Simulation summary

HfZr6In5 [No. 10] by DFT (r2SCAN) => reflectance (450 nm) 48 %, reflectance (550 nm) 50 %, reflectance (633 nm) 53 %, reflectance (650 nm) 53 %
CsPdNpTe3 [No. 11] by hybrid DFT (HSE06) => calculated band gap 0.0 eV
InMo2O7F [No. 13] by DFT (r2SCAN) => quadrupole coupling size (Mo) 5.50 MHz, highest NQR line (Mo) 1.47 MHz, field gradient Vzz (F) 14.0 ×10²¹ V/m², field gradient's asymmetry (F) 0.00
Hf2AlGe [No. 11] by DFT (r2SCAN) => electrons per atom (filled shells, Hf 5d) 3.2, band centre from the Fermi level (filled shells, Hf 5d) -2.07 eV, electrons per atom (filled shells, Al 3p) 2.3, band centre from the Fermi level (filled shells, Al 3p) -3.12 eV, electrons per atom (filled shells, Ge 4s) 1.2, band centre from the Fermi level (filled shells, Ge 4s) -9.59 eV
Na2CePmS4 [No. 10] by r2SCAN shifted to the HSE06 gap => refractive index at 589 nm (perpendicular to the bc plane) 2.05, refractive index at 589 nm (along b) 2.17, refractive index at 589 nm (along c) 2.17
Sr2YbPaO6 [No. 166] by r2SCAN shifted to the HSE06 gap => refractive index at 589 nm (across c) 1.80, refractive index at 589 nm (along c) 1.83
TiIrIn [No. 12] by DFT (r2SCAN) => absorption of a small sphere in water (400 to 700 nm) 13 μm²/μm³, absorption of a small sphere in water (700 to 1350 nm) 6.1 μm²/μm³
Li3Pb2PaSe6 [C2/m] by r2SCAN+rVV10 shifted to the HSE06 gap => refractive index at long wavelengths 2.75, electronic permittivity 7.57, refractive index at 589 nm 3.03, birefringence at long wavelengths 0.169, birefringence at 589 nm 0.241, onset of direct absorption at 1 per μm 2.54 eV